cubic CuRu2Nb (Fm-3m) by DFT-HSE06 => min. optical phonon freq. at Γ (imag. as negative) 153.0 cm⁻¹
cubic CaSrGe (F-43m) by PET-OMat-S (machine-learned potential) => min. optical phonon freq. at Γ (imag. as negative) 131.7 cm⁻¹
rhombohedral AlGa5P2As4 (R3), +1.2% uniaxial deformation along [1-100] by GFN1-xTB (tight binding) => min. optical phonon freq. at Γ (imag. as negative) 54.30 cm⁻¹
monoclinic SnAuPd4 (C2/m), -0.75% uniaxial deformation along [001] by DFT-PBEsol => min. optical phonon freq. at Γ (imag. as negative) 97.30 cm⁻¹
monoclinic Mo2CrNa3O6 (C2/m) by DFT-PBEsol (remark: not the ground state) => min. optical phonon freq. at Γ (imag. as negative) 111.6 cm⁻¹
Ag2TeS (Cmc21) by DFT-r2SCAN => min. optical phonon freq. at Γ (imag. as negative) 22.43 cm⁻¹
tetragonal MgNa2GeSe4 (I-4), 1 GPa by DFT-HSE06 => min. optical phonon freq. at Γ (imag. as negative) 53.82 cm⁻¹
rhombohedral sodium nitrate (R32) by SevenNet-0 (machine-learned potential) => min. optical phonon freq. at Γ (imag. as negative) 56.88 cm⁻¹
cubic NiPd7 (Fm-3m) by DFT-PBEsol => min. optical phonon freq. at Γ (imag. as negative) 90.57 cm⁻¹
rhombohedral Zn3Cd2S3Se2 (R3m) by DFT-HSE06 => min. optical phonon freq. at Γ (imag. as negative) 30.79 cm⁻¹
orthorhombic Sn2Cu2InAg3 (Amm2) by DFT-PBEsol => min. optical phonon freq. at Γ (imag. as negative) 45.36 cm⁻¹
Sn3SiO8 (Immm) by PET-OMat-S (machine-learned potential) => min. optical phonon freq. at Γ (imag. as negative) 101.4 cm⁻¹, orientation-averaged phonon thermal conductivity at 300 K 11.97 W/m-K, isotropic average of the lattice thermal conductivity tensor at 300 K in the absence of isotopic disorder 12.24 W/m-K
1T-zirconium ditelluride (P-3m1), +3% uniaxial deformation along [11-20] by DFT (LDA) => min. optical phonon freq. at Γ (imag. as negative) 103.6 cm⁻¹
cubic perovskite calcium stannate (Pm-3m) by DFT-PBEsol => min. optical phonon freq. at Γ (imag. as negative) -140.7 cm⁻¹, direction-averaged optical dielectric constant 4.179, static refractive index n(0) averaged over directions 2.044, Δn (ne − no) 0.000
WSiC2 (Pmc21) by DFT-PBEsol => min. optical phonon freq. at Γ (imag. as negative) 96.43 cm⁻¹
cubic InCo2Hf (Fm-3m) by DFT-PBEsol => min. optical phonon freq. at Γ (imag. as negative) 169.4 cm⁻¹
tetragonal Ta2ZrHfGe2 (I4mm), -0.5% uniaxial deformation along [110] by MACE-MPA-0 (machine-learned potential) => min. optical phonon freq. at Γ (imag. as negative) 84.96 cm⁻¹
monoclinic Hf2ZrCaO7 (C2), under biaxial strain of +2% in the (001) plane, other dimensions fixed by DFT-HSE06 => min. optical phonon freq. at Γ (imag. as negative) 74.27 cm⁻¹
InAl4N4As (R3m) by DFT-HSE06 => min. optical phonon freq. at Γ (imag. as negative) 68.45 cm⁻¹
trigonal Ni3Ca2 (P-3m1) by DFT-HSE06 => min. optical phonon freq. at Γ (imag. as negative) 81.33 cm⁻¹
rhombohedral Bi4Ga4CdSe (R3m) by MACE-MPA-0 (machine-learned potential) => min. optical phonon freq. at Γ (imag. as negative) 22.01 cm⁻¹
tetragonal TiSnGe2Te2 (P4mm) by DFT-HSE06 => min. optical phonon freq. at Γ (imag. as negative) 32.52 cm⁻¹
In3AlNP3 (Cm), +3.6% shear strain between [001] and [010] by DFT-PBEsol => min. optical phonon freq. at Γ (imag. as negative) 53.26 cm⁻¹
MgZrIrAl (F-43m), on the lattice of MgZrIrIn by DFT-HSE06 => min. optical phonon freq. at Γ (imag. as negative) 117.7 cm⁻¹